| compound | space group | system | theory | remark | result | measured |
|---|---|---|---|---|---|---|
| Cs₂AgTaSe₄ (001) | No. 70 | - | r²SCAN | - | γ_surf 0.1 J/m^2 | - |
| CaBiTaO5 | P1 | - | HSE | - | enthalpy of formation -2.5 eV atom⁻¹ | - |
| langasite-type La₃Ga₅ZrO₁₄ | - | - | HSE | - | computed Eg^dir 5.64 eV | - |
| B1 ScN | - | - | HSE | - | enthalpy of formation -2.1 eV atom⁻¹ | formation enthalpy -75 kcal/mol, or -1.63 eV/atom (298 K) |
| AcAlO₃ (211) | No. 221 | - | r2SCAN+rVV10 | about 1.2 eV less on a face of like energy | semilocal EA 1.75 eV; semilocal IP 6.43 eV | - |
| Hf₂Nb₂Rh | No. 139 | - | r²SCAN | - | enthalpy of formation -0.4 eV atom⁻¹ | - |
| Sr₈Ca₁₅MgSb₁₆ | No. 8 | - | HSEsol | - | enthalpy of formation -1.2 eV atom⁻¹ | - |
| Mg₁₄AlSb (20-21) | No. 187 | - | r²SCAN | - | γ_surf 0.7 J/m^2 | - |
| La₈OsV₇O₃₂ | No. 1 | - | HSE | - | enthalpy of formation -3.0 eV atom⁻¹ | - |
| ilmenite-type LiAsO₃ | - | - | optB86b-vdW | - | density 4.47 g/cm³; decomposition energy ΔEd (compound minus competing phases) -61 meV/atom | LiAsO3 (C2/c): density 3.66 g/cm³ (single crystal, pycnometry) |
| Mn₃ZnN antiperovskite (100) | - | - | r²SCAN | on the MnZn side of (100), N next to Mn, H to Mn and Zn | ΔE‡_diss(NH₃*, r²SCAN) 1.45 eV; Ea(NH₃(g) dissociative adsorption, r2SCAN) 0.55 eV; transition-state energy ETS for dissociative adsorption of NH₃ (r²SCAN) 0.553 eV | - |
| BaPbTi₂O₆ | No. 107 | - | r²SCAN | - | shear modulus μ 56 GPa; E 140 GPa | - |
| Tl₂SeO₄ | No. 62 | - | r²SCAN | - | density 6.92 g/cm³; decomposition energy ΔEd (compound minus competing phases) -53 meV/atom; atomisation energy per atom 3.49 eV atom⁻¹ | density 6.875 g/cm³ |
| Li₅BiO₅ | No. 12 | - | r²SCAN | - | enthalpy of formation -1.8 eV atom⁻¹ | - |
| Ti2WGa | Fm-3m | (110) surface | r²SCAN | on (110), O next to Ti, H to Ti and W | energy of dissociatively adsorbed H₂O with adjacent fragments, using the r²SCAN functional -3.09 eV | - |
| Ba₃GeCl₂ | No. 12 | - | r2SCAN+rVV10 | - | bulk modulus 25 GPa | - |